{"formula": "CuIn4AlS8", "sg": "P-42m, no. 111", "xc": "r2SCAN meta-GGA", "lowest Γ-point phonon frequency excluding acoustic modes (imaginary reported as negative) [cm^-1]": 51.37}
{"formula": "Cu3PS4", "sg": "P-43m, no. 215", "xc": "DFT (PBEsol)", "lowest Γ-point phonon frequency excluding acoustic modes (imaginary reported as negative) [cm^-1]": 73.87}